Calculated properties

bare Mo(110), bis(ethylcyclopentadienyl)ruthenium adsorbed on a full inhibitor layer of 3-hexyne (bound by hexyne → C6H9* + ½ H2; 3.3 per nm²), 1.54 nm² cell
functional: transition-state theory on r²SCAN+rVV10
remark: not checked against measurements; with estimated vibrations
molecular desorption activation energy from the local Arrhenius slope at 250 °C: 0.70 eV
log10 of the prefactor of molecular desorption in s⁻¹ at 250 °C: 18.2
lg(k_des/s⁻¹), molecular desorption, T = 150 °C: 9.9
lg(k_des/s⁻¹), molecular desorption, T = 250 °C: 11.5
lg(k_des/s⁻¹), molecular desorption, T = 350 °C: 12.6